* rhombohedral ordered Hg0.4Zn0.6Te [R3m]: HSEsol calculated minimum direct energy gap 0.846 eV
* rhombohedral ordered Mg0.4Cd0.6S0.6Te0.4 [R3m], (11-20)-oriented surface, 4.3 Å thick: sX-LDA calculated minimum direct energy gap 2.964 eV
* monoclinic HfSSe [C2/m], freestanding sheet, 5 monolayers: r2SCAN calculated minimum direct energy gap 1.064 eV
* monoclinic ordered YSc1.5Ga0.5N3 [C2/m], (100)-oriented surface, 6.9 Å thick: vdW-DF-cx calculated minimum direct energy gap 0.667 eV